First-principles data

tetragonal AuCuLa10 in No. 139; rVV10 (remark: doubtful: it includes the strain energy of another functional's geometry); enthalpy of mixing ΔH_mix from the P4/mmm end members La5Au and La5Cu: 2.657 meV per atom